DFT results

According to HSE06, La_Ge in LaTlGeSe₄ (Pbca, orthorhombic) (remark: further charges may be stable) has a (+1/-1) thermodynamic transition level above the valence band edge of 0.61 eV and a (+1/-1) thermodynamic transition level below the conduction band edge of 1.38 eV.
At the DD-RSH-CAM level, Hg_S in ordered Mg₀.₂₅Hg₀.₇₅S (P4̄3m, cubic) shows a (+2/+1) thermodynamic transition level above the valence band edge of 1.68 eV, a (+2/+1) thermodynamic transition level below the conduction band edge of 0.02 eV, a (+1/0) thermodynamic transition level above the valence band edge of 1.71 eV and a (+1/0) thermodynamic transition level below the conduction band edge of 0.00 eV.
According to r2SCAN, the (20-1) surface of V6O13 (C2/m) (ending in O over O and V) has a work function φ of 5.8 eV.
At the r2SCAN level, the (103) surface of HoMn2Ge2 (I4/mmm) (ending in Mn over Ge) (remark: 4f moments left out) shows a sphere-integrated magnetic moment of the topmost manganese atoms of 3.92 μ_B.
Experiment gives GaAs (zincblende, F-43m) a defect level below the conduction band of 0.0058 eV (for Si, donor, Ga site). According to r²SCAN with HSE06 band edges, Si_Ga in zinc blende GaAs (remark: further charges may be stable) has a (+1/0) thermodynamic transition level below the conduction band edge of 0.01 eV.
At the r²SCAN+rVV10 with HSE06 band edges level, O_P in orthorhombic SiP₂ (Pbam, orthorhombic) (4g (0.17, 0.3, 0)) shows a (+1/0) thermodynamic transition level above the valence band edge of 1.01 eV, a (+1/0) thermodynamic transition level below the conduction band edge of 0.87 eV, a (0/-1) thermodynamic transition level above the valence band edge of 1.52 eV and a (0/-1) thermodynamic transition level below the conduction band edge of 0.36 eV.
At the r²SCAN with HSE06 band edges level, Al on Zr's site in Zr2N2Se (P63/mmc) (in the growth that favours it most) shows a defect formation energy at mid-gap of 2.19 eV.
According to r²SCAN+rVV10, the (100) surface of C20H26O16Zn2 (P-1) (ending in Zn over O, from the bulk band edges) has an ionisation energy of 6.4 eV.
According to r2SCAN, the (B_C + V_Si) complex in 4H-SiC (P6₃mc, hexagonal) (remark: B_C–v_Si(0) can rearrange into a lower defect; B_C–v_Si can rearrange into a lower defect) has a (+3/0) thermodynamic transition level above the valence band edge of -0.20 eV.
According to r²SCAN+rVV10, a substitutionally disordered alloy of Bi₂Te₂Se₀.₂₆₇S₀.₇₃₃ (R3̄m, rhombohedral) has an enthalpy of formation of -0.3 eV/atom.
At the r²SCAN+rVV10 with HSE06 band edges level, Cl_O in CH₁₀AlFN₂O₆P₂ (Cmcm, orthorhombic) (Wyckoff position 8g (0.17, 0.61, 0.25), in equilibrium with the host's decomposition products) shows a defect formation energy at mid-gap of 1.62 eV.
According to HSE06, Ge on Y's site next to interstitial O in cubic Y2O3 (Ia-3) (remark: Ge_Y–O_i(-1) is lower with its parts further apart) has a total magnetic moment in charge state -1 of 0 μ_B.
According to r2SCAN, the (110) surface of gamma′-Fe4N (Pm-3m) (ending in half a plane of Fe over Fe2N) has a change in distance of the outermost Fe atoms from the slab midplane on relaxation of -0.23 angstrom.
At the r²SCAN with HSE06 band edges level, V_O in PoO₂ (Fm3̄m, cubic) (at the allowed chemical potentials that minimize its formation energy) shows a defect formation energy at mid-gap of -0.23 eV.
According to r2SCAN, a hole trapped by its own lattice distortion in trirutile-type MgBi₂O₆ (remark: no self-trapped carrier was found) has a trapping energy of 0.00 eV.
At the r²SCAN+rVV10 with HSE06 band edges level, P on S's site in 4H-SnS2 (P63mc) (site 2a at 0 0 0.12) (remark: further charges may be stable) shows a zero-phonon line for hole capture in charge state -1 of 1.20 eV, a structural relaxation energy after a defect of charge -1 captures a hole of 0.39 eV, an average phonon energy for hole capture in charge state -1 of 23 meV, a lower bound on the electron–phonon coupling strength (Huang–Rhys S) for hole capture at defect charge -1 of 17.1, a ΔEb (classical, nonradiative hole capture, q = -1) of 0.43 eV and an Eem (radiative h⁺ capture, initial charge -1) of 0.81 eV.
According to r2SCAN, Ga₄Ca₃Ge₂ (100) (C2/m, monoclinic) (outermost layer half a layer of Ca, subsurface Ga) has a change in distance of the outermost Ca atoms from the slab midplane on relaxation of -0.39 angstrom.
According to r2SCAN, Co₃Mn₄ (101̄1) (R3̄, rhombohedral) (outermost layer Mn, subsurface Mn and Co and, on the other side, outermost layer Mn, subsurface Co, Mn, Co and Mn) has an average surface formation energy of 2.46 J/m2 and an isotropic part of the mean tensile surface stress of 0.5 N/m.
According to r²SCAN with HSE06 band edges, P_As in Ga₂CaAs₂ (R3̄m, rhombohedral) (at the allowed chemical potentials that minimize its formation energy) has a defect formation energy at mid-gap of 0.05 eV.
According to r²SCAN with HSE06 band edges, Hᵢ in sellaite (MgF₂) (remark: further charges may be stable) has a PL band width W(300 K) for hole capture by the -1 state of 1.05 eV.
At the r²SCAN with HSE06 band edges level, N_Se in ordered ZnSe₀.₂₅S₀.₇₅ (R3m, rhombohedral) (at the allowed chemical potentials that minimize its formation energy) shows a formation energy at the VBM for charge state 0 of 2.42 eV and a formation energy at the VBM for charge state -1 of 2.55 eV.
At the r2SCAN level, ordered TiGe₀.₅Si₀.₅ (100) (P2₁/m, monoclinic) (outermost layer Ti, subsurface Ge) shows a surface energy of 1.6 J/m2.
At the r2SCAN level, the (001) surface of alpha-BaZn2As2 (Pnma) (ending in Ba over As, from the bulk band edges) shows an ionisation energy of 3.0 eV.
According to r²SCAN+U, WY₃O₇ (001) (C222₁, orthorhombic) (outermost layer Y₂O₃, subsurface 2 O, from the bulk band edges) has an electron affinity (EA) of 1.7 eV.